formula; symmetry; case; method; remark; result
IrTiSi; Pnma, no. 62; -; HSE06 hybrid DFT; -; DOS within ~0.4 eV of EF 0.484 states/eV per atom
Sn₂V₅Ti; P4̄m2, no. 115; Al-for-Sn substitution, 1 in every 8 substituted; DFT-LDA; -; DOS within ~0.4 eV of EF 1.446 states/eV per atom
MnFe4PdNi4; P4mm; Mo substituting for Fe (site 1 of 4), 25% Mo; DFT (PBEsol); -; "DOS within ~0.4 eV of EF 0.945 states/eV per atom; degree of spin polarisation around EF -22.72 %; net spin magnetization integrated over the cell 13.59 μB; maximum spin magnetic moment on a single atom 3.217 μB"
Co₂Rh₃La₂B₄; Fmmm, no. 69; neutral Rh on the La site, 33-atom supercell; HISS; -; DOS within ~0.4 eV of EF 0.190 states/eV per atom
InAu₂PdCo; P3m1, no. 156; Hg-for-In substitution, 1 in every 6 substituted; r2SCAN+rVV10; -; "DOS within ~0.4 eV of EF 0.454 states/eV per atom; net spin magnetization integrated over the cell 0.045 μB; maximum spin magnetic moment on a single atom 2.144 μB"
Nb3Te; Pm-3n; As substituting for Nb, 4.17% As; DFT (PBEsol); -; DOS within ~0.4 eV of EF 0.551 states/eV per atom
Cu₂Hf; P6/mmm, no. 191; Ag-for-Cu substitution, 1 in every 24 substituted; HSE06 hybrid DFT; -; DOS within ~0.4 eV of EF 0.407 states/eV per atom
ZnAgCr₄S₈; I4̄m2, no. 119; neutral Ag on the Cr site, 28-atom supercell; DFT (PBEsol); -; "DOS within ~0.4 eV of EF 0.428 states/eV per atom; degree of spin polarisation around EF 58.98 %; net spin magnetization integrated over the cell 17.47 μB; maximum spin magnetic moment on a single atom 2.631 μB"
Sn₃Si₄C₃; P1, no. 1; -; HSE06 hybrid DFT; -; DOS within ~0.4 eV of EF 0.149 states/eV per atom
VNi2Al3; P4/mmm; neutral N interstitial, 24-atom cell; DFT-LDA; -; DOS within ~0.4 eV of EF 0.506 states/eV per atom
AlPt₅Hf; P4/mmm, no. 123; -; HSE06 hybrid DFT; -; DOS within ~0.4 eV of EF 0.241 states/eV per atom
D019 WCo3; P63/mmc; Re substituting for W, 1 in 6; r2SCAN meta-GGA; -; "DOS within ~0.4 eV of EF 0.626 states/eV per atom; degree of spin polarisation around EF 3.70 %; net spin magnetization integrated over the cell 11.48 μB; maximum spin magnetic moment on a single atom 0.815 μB"
Sc2Au2Zn3; C2/m; neutral Zn interstitial, 28-atom cell; r2SCAN-L; -; DOS within ~0.4 eV of EF 0.514 states/eV per atom
Sr3Au2Sn4; C2/m; -; SOGGA; -; DOS within ~0.4 eV of EF 0.405 states/eV per atom
Ti3Cu2O; P4132; neutral Cu vacancy, 24-atom cell; DFT (PBEsol); -; DOS within ~0.4 eV of EF 0.964 states/eV per atom
MoAl12; Im-3; Ti substituting for Al, 4.17% Ti; DFT (PBEsol); -; DOS within ~0.4 eV of EF 0.405 states/eV per atom
Cu2ZnAsS4; I-42m; -; TM; -; DOS within ~0.4 eV of EF 0.321 states/eV per atom
CuAg₅Au₆; Immm, no. 71; -; SOGGA; -; DOS within ~0.4 eV of EF 0.278 states/eV per atom
Fe₃PuB₂; P6/mmm, no. 191; La-for-Pu substitution, 25% La doping; DFT (PBEsol); doubtful; "DOS within ~0.4 eV of EF 1.221 states/eV per atom; degree of spin polarisation around EF 59.57 %; net spin magnetization integrated over the cell 6.991 μB; maximum spin magnetic moment on a single atom 4.145 μB"
V₂NbTa₃C₆; P4mm, no. 99; neutral vacant vanadium site (site 2 of 2), 48-atom supercell; optB86b-vdW; -; DOS within ~0.4 eV of EF 0.384 states/eV per atom
AlV₃Nb₂; R3̄m, no. 166; Hf-for-vanadium substitution, 1 in every 12 substituted; r2SCAN+SOC; -; DOS within ~0.4 eV of EF 0.988 states/eV per atom
PtZr₂Mg; P4mm, no. 99; neutral Pt on the Mg site, 32-atom supercell; DFT (PBEsol); -; DOS within ~0.4 eV of EF 0.552 states/eV per atom
InCuAg₄; Cm, no. 8; -; vdW-DF2; -; DOS within ~0.4 eV of EF 0.281 states/eV per atom
HfZr3Zn8; P3m1; neutral Zn vacancy (site 2 of 4), 36-atom cell; DFT (PBEsol); -; DOS within ~0.4 eV of EF 0.962 states/eV per atom
PdRh₂Ir₄Cr; P4̄m2, no. 115; -; TASK; -; "DOS within ~0.4 eV of EF 0.904 states/eV per atom; degree of spin polarisation around EF 22.48 %; maximum spin magnetic moment on a single atom 3.021 μB"
Nb9Te16Se2; Cm; middle pair; HSE06 hybrid DFT; -; DOS within ~0.4 eV of EF 0.345 states/eV per atom
Ru2CoAl3; P4/nmm; -; r2SCAN meta-GGA; -; DOS within ~0.4 eV of EF 0.605 states/eV per atom
SnInCu₆; P6̄m2, no. 187; -; HSE06 hybrid DFT; -; DOS within ~0.4 eV of EF 0.231 states/eV per atom
NbTaPbBaO₆; I4/mmm, no. 139; -; LAK; -; DOS within ~0.4 eV of EF 0.323 states/eV per atom
AlNi₄Y; Cmmm, no. 65; neutral vacant Y site, 36-atom supercell; DFT (PBEsol); -; DOS within ~0.4 eV of EF 0.796 states/eV per atom
Al₅Ag₃; P4mm, no. 99; Pb-for-Al substitution (site 5 of 5), 1 in every 20 substituted; r2SCAN+rVV10; -; DOS within ~0.4 eV of EF 0.311 states/eV per atom
HfNiSb; Pmma; -; rVV10; doubtful: the average over energy may be far from the value at the Fermi level itself, and can even change the other way; DOS within ~0.4 eV of EF 0.636 states/eV per atom